DFT results

Formula  Symmetry  System  Theory  Defect formation energy [eV]
tetragonal AgCd2AlSe4  I-42m, no. 121  neutral interstitial Kr atom (Kr_i), 32-atom simulation cell, with respect to the elemental phases  r2SCAN+rVV10  2.72
tetragonal TiIn3  I4/mmm, no. 139  neutral interstitial C atom (C_i), Ti-rich limit, 36-atom supercell  PBEsol  1.31